r2SCAN-D4//ωB97X-D3(BJ) predicts that gaseous PH2(iPr) (name: isopropylphosphine) (remark: this method's mean absolute error is over its lab check's limit) has a vertical ionization energy of 9.10 eV.
ωB97M-V//ωB97X-D3(BJ) gives gaseous Ni(CO)3(OH2) (name: aquatricarbonylnickel) (remark: not checked against measurements; the double hybrid and the other functionals disagree) a vertical ionization energy of 7.55 eV and an adiabatic ionization energy of 6.77 eV.
ωB97M-V//ωB97X-D3(BJ) gives gaseous HfCl4(OH2) (name: aquatetrachlorohafnium) (remark: not checked against measurements) a vertical ionization energy of 11.28 eV, an adiabatic ionization energy of 10.20 eV, a vertical electron affinity of 0.42 eV, an adiabatic electron affinity of 0.96 eV and an anion vertical detachment energy of 2.01 eV.
B2GP-PLYP-D3(BJ)//ωB97X-D3(BJ) gives gaseous MoHF2 (name: difluorohydridomolybdenum) (remark: not checked against measurements) a vertical ionization energy of 9.34 eV, an adiabatic ionization energy of 8.98 eV, a vertical electron affinity of 0.83 eV, an adiabatic electron affinity of 1.33 eV and an anion vertical detachment energy of 2.07 eV.
ωB97M-V//ωB97X-D3(BJ) predicts that gaseous RhCp2 (name: bis(cyclopentadienyl)rhodium) (remark: not checked against measurements) has a vertical ionization energy of 5.04 eV, an adiabatic ionization energy of 4.87 eV, an adiabatic electron affinity of 0.36 eV and an anion vertical detachment energy of 0.90 eV.
B2GP-PLYP-D3(BJ)//ωB97X-D3(BJ) gives gaseous TaCl(OH) (name: chloro(hydroxo)tantalum) (remark: not checked against measurements; a ground state's spin is unsure) a vertical ionization energy of 7.47 eV, an adiabatic ionization energy of 7.21 eV, a vertical electron affinity of 1.07 eV, an adiabatic electron affinity of 1.10 eV and an anion vertical detachment energy of 1.13 eV.
PBE0-D3(BJ)//ωB97X-D3(BJ) gives gaseous Ru(O2CH)2 (name: bis(formato)ruthenium) (remark: not checked against measurements) a vertical ionization energy of 8.71 eV, an adiabatic ionization energy of 8.52 eV and a vertical electron affinity of 1.16 eV.
PBE0-D3(BJ)//ωB97X-D3(BJ) gives gaseous Ru(NMe2)3 (name: tris(dimethylamido)ruthenium) (remark: not checked against measurements) a vertical ionization energy of 6.83 eV, an adiabatic ionization energy of 6.33 eV, a vertical electron affinity of 0.39 eV, an adiabatic electron affinity of 0.54 eV and an anion vertical detachment energy of 0.49 eV.